Simulation summary

CoNbO4 (cobalt niobium oxide) (Cmmm), 10 GPa
functional: PBEsol
electronic DOS in a window of about ±0.2 eV centered on the Fermi energy: 0.348 states/eV per atom

ZnSnPbCl6 (zinc tin lead chloride) (P312), in the CdSnPbCl6 lattice
functional: WC
electron effective mass: 0.34 mₑ